Within ωB97M-V/SMD//B3LYP-D4, the intermediate in the aqueous cleavage of the Si-O bond of Si(OH)2-O in the ring Si(OH)2O(SiH2O)4 (a cluster model of SiO2) by OH⁻ (3 further explicit waters, etchant at 1 mol/L, associative path; at this point: adduct) is found to have a Si-O Wiberg bond order (bond to the leaving group) of 0.50, an IAO charge on the central Si atom of 1.84 e and a partial charge on the leaving oxygen from intrinsic atomic orbital analysis of -1.00 e.
the second intermediate in the aqueous cleavage of the Si-O bond of SiF3-OPO(OH)2 (a cluster model of phosphosilicate glass) by water (helped by H3PO4) (3 further explicit waters, etchant at 1 mol/L, associative path; at this point: adduct) was studied in ωB97M-V/SMD//B3LYP-D4, where its Si-O Wiberg bond order (bond to the leaving group) equals 0.61, its IAO charge on the central Si atom equals 2.02 e and its partial charge on the leaving oxygen from intrinsic atomic orbital analysis equals -0.97 e.
the first transition state for cleavage of the Si–O bond in the SiO₂ cluster model Si(OSiH₃)₃-OSiH₃ by OH⁻ in aqueous solution (3 further explicit waters, etchant at 1 mol/L, associative path; at this point: Si-O forms) was studied in ωB97M-V/SMD//B3LYP-D4, where its Si-O Wiberg bond order (bond to the leaving group) equals 0.64, its IAO charge on the central Si atom equals 1.90 e, its partial charge on the leaving oxygen from intrinsic atomic orbital analysis equals -1.03 e and its Si-O Wiberg bond order (forming bond) equals 0.18.
Within ωB97M-V/SMD//B3LYP-D4, the first transition state in the aqueous cleavage of the Si-O bond of Si(OH)3-OSn(OH)3 (a cluster model of a silicate of Sn) by water (3 further explicit waters, in pure water, associative path; at this point: Si-O forms and H transfer) is found to have a Si-O Wiberg bond order (bond to the leaving group) of 0.58, an IAO charge on the central Si atom of 1.88 e, a partial charge on the leaving oxygen from intrinsic atomic orbital analysis of -0.85 e and a Si-O Wiberg bond order (forming bond) of 0.46.
Within ωB97M-V/SMD//B3LYP-D4, the first intermediate in the aqueous cleavage of the Si-O bond of Si(OSiH3)2(CH3)-OSiH3 (a cluster model of a low-k organosilicate) by HF with HCl (3 further explicit waters, etchant at 1 mol/L, its parts already together, associative path; at this point: adduct) is found to have a Si-O Wiberg bond order (bond to the leaving group) of 0.66, an IAO charge on the central Si atom of 1.82 e, a partial charge on the leaving oxygen from intrinsic atomic orbital analysis of -0.98 e and a Si-F WBO (newly formed bond) of 0.52.
the first transition state in the aqueous cleavage of the Si-O bond of Si(OH)3-OSn(OH)3 (a cluster model of a silicate of Sn) by H3PO4 (3 further explicit waters, etchant at 1 mol/L, associative path; at this point: Si-O forms) was studied in ωB97M-V/SMD//B3LYP-D4, where its Si-O Wiberg bond order (bond to the leaving group) equals 0.77, its IAO charge on the central Si atom equals 1.87 e, its partial charge on the leaving oxygen from intrinsic atomic orbital analysis equals -1.04 e and its Si-O Wiberg bond order (forming bond) equals 0.24.
Within ωB97M-V/SMD//B3LYP-D4, the 2nd intermediate in Si-O cleavage with OH⁻(aq) as the etching species and the SiF₃-OSiH₃ cluster standing in for SiO₂ (3 further explicit waters, etchant at 1 mol/L, associative path; at this point: adduct) is found to have a Si-O Wiberg bond order (bond to the leaving group) of 0.58, an IAO charge on the central Si atom of 1.94 e and a partial charge on the leaving oxygen from intrinsic atomic orbital analysis of -1.04 e.
Within ωB97M-V/SMD//B3LYP-D4, the intermediate in the aqueous cleavage of the Si-O bond of SiH2(OSiH3)-OSiH3 (a cluster model of hydrogen silsesquioxane) by F⁻ (3 further explicit waters, etchant at 1 mol/L, associative path; at this point: adduct) is found to have a Si-O Wiberg bond order (bond to the leaving group) of 0.50, an IAO charge on the central Si atom of 1.37 e, a partial charge on the leaving oxygen from intrinsic atomic orbital analysis of -1.02 e and a Si-F WBO (newly formed bond) of 0.41.